Formula & Symmetry & System & Theory & Remark & Formation energy with the Fermi level at midgap [eV] \\
\hline
MgCd$_{3}$Se$_{4}$ & P-43m & Li$_{\mathrm{Mg}}$ defect, in the growth that favours it most & r2SCAN+rVV10 with HSE06 band edges & further charges may be stable & 0.40 \\
BaMo$_{3}$O$_{10}$ (barium trimolybdate) & P2$_{1}$/c & Mo$_{\mathrm{i}}$ defect, in the growth that favours it most & r2SCAN with HSE06 band edges & - & -0.43 \\